Calculated properties

[DD-r2SCAN] beta-Si3N4, Sc replacing Si, in its lowest form at each charge (remark: not checked against measurements): lowest of the three principal elastic dipole components, charge -1, Fermi level pinned to the VBM (positive = lattice dilation) = 13.8 eV, P2 (principal elastic dipole components ordered P1 ≤ P2 ≤ P3, positive = expansive), q = -1, EF = E_VBM = 21.8 eV, maximum principal elastic dipole, charge -1, EF − E_VBM = 0 (positive for expansion) = 25.4 eV
[PBE0-D3(BJ)//ωB97X-D3(BJ)] gas-phase dissociative ionization e⁻ + MoCl3(OMe) → MoCl3 + OCH3⁺ (rearranged) + 2 e⁻ (remark: not checked against measurements): thermochemical threshold at 0 K = 10.52 eV
[LAK on r2SCAN geometries] amorphous In-Ga-Zn oxide (In:Ga:Zn = 3:2:1), O atom (bonded to 1 In, 1 Ga and 1 Zn; 3.28 Å from the defect) at an O vacancy holding two H (charge 0; as two H on metals; the missing O was bonded to 2 In and 1 Zn; nearest metals In at 2.0 Å, Zn at 2.3 Å, In at 2.4 Å, Ga at 2.8 Å and Ga at 3.4 Å) (remark: such values missed their lab check; a learned potential made the glass): ¹⁷O QCC (C_Q) = -4.89 MHz
[rev-vdW-DF2] the reaction SiCl3I* → SiCl2I* + Cl* on Si-terminated hexagonal MoSi2(10-11) (remark: not checked against measurements; the surface itself rearranges): ΔrE for separately adsorbed species = -1.12 eV